{"formula": "Mn3Pt7", "sg": "C2/m", "case": "-3% uniaxial strain along [010]", "xc": "N12", "density of states within about 0.2 eV of the Fermi energy [states/eV per atom]": 0.857, "spin polarisation in the vicinity of the Fermi level [%]": 23.84, "largest atomic spin magnetic moment [μB]": 3.693}
{"formula": "tetragonal Al5RuTi", "sg": "P4/mmm, #123", "case": "(001) biaxial strain, ε = -1%", "xc": "DFT-PBEsol", "density of states within about 0.2 eV of the Fermi energy [states/eV per atom]": 0.400, "strain energy [meV/atom]": 2.184, "average in-plane stress (σxx + σyy)/2 (tensile > 0) [GPa]": -2.178}